{"compound": "Na5AgGe2Se7", "space_group": "C2/c, No. 15", "method": "HSEsol", "formation enthalpy [eV/atom]": -0.84}